thallium chloride (Fm-3m), +0.75% uniaxial strain along [001] by DFT (PBEsol) → average ε_∞ 4.190 [observed: unstrained TlCl (Pm-3m): electronic permittivity = 5.1 (square of refractive index)]
halite (sodium chloride) by DFT (PBEsol) → average ε_∞ 2.566, direction-averaged n(0) 1.602, n_e − n_o 0.000 [observed: electronic permittivity = 2.33 (rocksalt, long-wavelength electronic), refractive index = 1.544 (halite, cubic, at 589 nm)]
beta-silver iodide by DFT (PBEsol) (remark: doubtful) → average ε_∞ 5.455, direction-averaged n(0) 2.336 [observed: electronic permittivity = 4.2 (β (wurtzite)), refractive index = 2.21 (iodargyrite, at 589 nm)]
4H-ZnS (P63mc) by DFT-LDA → average ε_∞ 6.118, direction-averaged n(0) 2.474, n_e − n_o 0.011 [observed: ZnS (ZnS type): electronic permittivity = 5.07; ZnS (phase not stated): refractive index = 2.35 (visible to near-IR); ZnS (wurtzite, P63mc): size of the birefringence = 0.004 (single crystal, at 1400 nm)]
Y6AlN7 (C2/m) by DFT (PBE) (remark: doubtful) → average ε_∞ 10.69, direction-averaged n(0) 3.270
low quartz (silica) by PBE+D3(BJ) → average ε_∞ 2.424 [observed: electronic permittivity = 2.4 (α-quartz)]
SiSSe (P3m1) by DFT-LDA → average ε_∞ 8.991, direction-averaged n(0) 2.999
Mg2CdZnO4 (Pm), -1% biaxial strain in the (001) plane by DFT (PBEsol) (remark: doubtful) → average ε_∞ 4.160, direction-averaged n(0) 2.039
BaCaHfTiO6 (F-43m), on the lattice of BaSrHfTiO6 by DFT (PBE) → average ε_∞ 5.376
TiSi2C3 (I-4m2) by DFT (PBE) (remark: doubtful) → average ε_∞ 10.81
rock-salt silver chloride by DFT-LDA → average ε_∞ 5.772, direction-averaged n(0) 2.402, n_e − n_o 0.000 [observed: electronic permittivity = 4 (table mostly at 300 K), refractive index = 2.071 (chlorargyrite, at 589 nm)]
Sr2ZrTiO6 (I4/m), +1% uniaxial strain along [001] by r2SCAN+D3(BJ)-ATM → average ε_∞ 4.848, direction-averaged n(0) 2.202, n_e − n_o 0.007
PbZn2SeTe2 (Cm) by DFT (r2SCAN) (remark: doubtful) → average ε_∞ 8.853, direction-averaged n(0) 2.975
ScInN2 (R-3m), +1.5% uniaxial strain along [0001] by DFT (PBEsol) → average ε_∞ 9.435
Li2MgZrO4 (I-4m2), -0.8% uniaxial strain along [001] by DFT (PBEsol) → average ε_∞ 4.047, direction-averaged n(0) 2.012, n_e − n_o 0.026
cubic sodium selenoantimonate by DFT (PBE) (remark: doubtful) → average ε_∞ 6.048, direction-averaged n(0) 2.459
InGa2P3 (I-4m2) by DFT (PBEsol) (remark: doubtful) → average ε_∞ 10.99, direction-averaged n(0) 3.316
CuAu-I GaAlAs2, -2% biaxial strain in the (001) plane by DFT (PBE) (remark: doubtful) → average ε_∞ 11.72, direction-averaged n(0) 3.423
2H-tungsten diselenide, +4.5% biaxial strain in the (0001) plane by PBE+D3(BJ) (remark: doubtful) → average ε_∞ 13.76, direction-averaged n(0) 3.709 [observed: unstrained WSe2 (P63/mmc): refractive index = 4.5 (at 589 nm, only one index listed)]
titanium orthosilicate (Cc) by DFT (PBEsol) → average ε_∞ 2.598, direction-averaged n(0) 1.612
lithium nitride (P6/mmm) by DFT (PBE) → average ε_∞ 5.862
Cs3Sb (Fm-3m), at 2 GPa by DFT (PBE) (remark: doubtful) → average ε_∞ 8.657, direction-averaged n(0) 2.942 [observed: Cs3Sb (phase not stated) at ambient pressure: refractive index = 3.81 (at 650 nm)]
cubic rubidium hexabromostannate, +1% biaxial strain in the (110) plane by DFT (PBE) → average ε_∞ 3.223, direction-averaged n(0) 1.795
rock-salt rubidium chloride by revPBE → average ε_∞ 2.162, direction-averaged n(0) 1.470, n_e − n_o 0.000 [observed: electronic permittivity = 2.19 (NaCl structure, square of refractive index), refractive index = 1.48 (wavelength region 1-8 um, derived from dielectric constant)]